First-principles data

compound & space group & system & theory & result \\
\hline
LaCu7O12 & Im-3, #204 & - & r2SCAN+U & crystal density 6.62 g/cc; energy above the lowest-energy combination of other phases 83 meV/atom \\
Sc4B & P-3m1, #164 & - & DFT-r2SCAN & crystal density 3.11 g/cc; energy above the lowest-energy combination of other phases 30 meV/atom; cohesive energy per atom 4.70 eV per atom; Fermi-level density of states 0.73 per eV per atom \\
NbRuS4 & Pm, #6 & - & r2SCAN+rVV10 & crystal density 4.70 g/cc; energy above the lowest-energy combination of other phases 102 meV/atom; cohesive energy per atom 5.18 eV per atom \\
TaO (tantalum monoxide) & Pm-3m, #221 & - & DFT-r2SCAN & crystal density 13.16 g/cc \\
VFe2Ir & P4/mmm & - & DFT-r2SCAN & crystal density 11.47 g/cc; energy above the lowest-energy combination of other phases 76 meV/atom; cohesive energy per atom 5.51 eV per atom; Fermi-level density of states 0.67 per eV per atom \\
Nb3MnP4 & P-6m2, #187 & - & r2SCAN+rVV10 & crystal density 6.08 g/cc; energy above the lowest-energy combination of other phases 14 meV/atom; cohesive energy per atom 5.72 eV per atom; Fermi-level density of states 0.35 per eV per atom \\
NiSi2O5 & P2/c, #13 & - & r2SCAN+U & crystal density 3.44 g/cc; energy above the lowest-energy combination of other phases 48 meV/atom \\
SrIn2GeO6 & Cmmm, #65 & - & DFT-r2SCAN & crystal density 5.93 g/cc; energy above the lowest-energy combination of other phases 271 meV/atom; cohesive energy per atom 4.69 eV per atom \\
ZnMnO2 & Pna21, #33 & - & r2SCAN+U & crystal density 5.03 g/cc; energy above the lowest-energy combination of other phases 9 meV/atom \\
SbI2Cl & P21, #4 & - & r2SCAN+rVV10 & crystal density 4.43 g/cc; energy above the lowest-energy combination of other phases 54 meV/atom; cohesive energy per atom 2.31 eV per atom \\
YBO3 (yttrium borate) & R-3c, #167 & - & DFT-r2SCAN & crystal density 4.13 g/cc; cohesive energy per atom 7.11 eV per atom \\
Zr3Nb4N8 & R3m, #160 & - & DFT-r2SCAN & crystal density 7.11 g/cc; cohesive energy per atom 6.92 eV per atom; Fermi-level density of states 0.006 per eV per atom \\
La3Th4Ga3 & P4bm & - & DFT-r2SCAN & crystal density 8.79 g/cc; energy above the lowest-energy combination of other phases 74 meV/atom; cohesive energy per atom 4.75 eV per atom; Fermi-level density of states 0.95 per eV per atom \\
Na14Cu2Os7Ta9O48 & R-3, #148 & - & r2SCAN+U & crystal density 7.62 g/cc; energy above the lowest-energy combination of other phases 29 meV/atom; Fermi-level density of states 0.03 per eV per atom \\
Sr2MnZrO6 & Fm-3m, #225 & - & r2SCAN+U & crystal density 5.58 g/cc \\
CaYTiNbO6 & Cc & - & DFT-r2SCAN & crystal density 5.13 g/cc; energy above the lowest-energy combination of other phases 109 meV/atom; cohesive energy per atom 6.71 eV per atom; Fermi-level density of states 0.20 per eV per atom \\
Tl5Si2 & R-3m & - & DFT-r2SCAN & crystal density 9.19 g/cc; energy above the lowest-energy combination of other phases 345 meV/atom; cohesive energy per atom 2.48 eV per atom; Fermi-level density of states 0.51 per eV per atom \\
RhTaMoO7 & C2 & - & r2SCAN+rVV10 & crystal density 7.25 g/cc; energy above the lowest-energy combination of other phases 23 meV/atom; cohesive energy per atom 6.17 eV per atom \\
HfTi2N4 & C2/m, #12 & - & DFT-r2SCAN & crystal density 6.78 g/cc; energy above the lowest-energy combination of other phases 36 meV/atom; cohesive energy per atom 6.71 eV per atom \\
Cs2AgErBr6 & Fm-3m, #225 & - & DFT-r2SCAN & crystal density 4.81 g/cc; energy above the lowest-energy combination of other phases -6 meV/atom \\
Y2Zn2O5 & Pbcn, #60 & - & DFT-r2SCAN & crystal density 5.34 g/cc; energy above the lowest-energy combination of other phases 85 meV/atom; cohesive energy per atom 5.61 eV per atom \\
TaCo & Pm-3m, #221 & NSP calculation & DFT-r2SCAN & crystal density 14.25 g/cc; cohesive energy per atom 6.26 eV per atom; Fermi-level density of states 1.433 per eV per atom \\
Ag2Be2SnS5 & Pna21, #33 & - & r2SCAN+rVV10 & crystal density 4.40 g/cc; energy above the lowest-energy combination of other phases 71 meV/atom; cohesive energy per atom 3.92 eV per atom \\
Sc2InN2 & P63/mmc & - & DFT-r2SCAN & crystal density 5.56 g/cc; energy above the lowest-energy combination of other phases 377 meV/atom; cohesive energy per atom 5.37 eV per atom; Fermi-level density of states 0.38 per eV per atom \\
CaZnHf2N4 & R3m, #160 & - & DFT-r2SCAN & crystal density 8.56 g/cc; cohesive energy per atom 5.90 eV per atom \\
Ru3Ge2 & P21, #4 & - & DFT-r2SCAN & crystal density 10.53 g/cc; energy above the lowest-energy combination of other phases 60 meV/atom; cohesive energy per atom 5.49 eV per atom; Fermi-level density of states 0.51 per eV per atom \\
KCuFeO2F2 & P4/nmm, #129 & - & r2SCAN+U & crystal density 4.19 g/cc; energy above the lowest-energy combination of other phases 149 meV/atom \\
InTaN & Cmc21, #36 & - & DFT-r2SCAN & crystal density 10.67 g/cc; cohesive energy per atom 5.90 eV per atom; Fermi-level density of states 0.19 per eV per atom \\
FeN2 (iron dinitride) & Pa-3, #205 & - & DFT-r2SCAN & crystal density 5.73 g/cc; energy above the lowest-energy combination of other phases 376 meV/atom; cohesive energy per atom 4.48 eV per atom; Fermi-level density of states 0.46 per eV per atom \\
La2VTe5 & P-1, #2 & - & r2SCAN+rVV10 & crystal density 6.74 g/cc; energy above the lowest-energy combination of other phases 29 meV/atom; cohesive energy per atom 4.60 eV per atom; Fermi-level density of states 0.19 per eV per atom \\
CuAlSnGeAs4 & I-4 & - & DFT-r2SCAN & crystal density 5.14 g/cc; energy above the lowest-energy combination of other phases 15 meV/atom \\
Lu12VMo4ReFe18 & P-3m1, #164 & - & DFT-r2SCAN & crystal density 10.46 g/cc; cohesive energy per atom 4.77 eV per atom; Fermi-level density of states 0.728 per eV per atom \\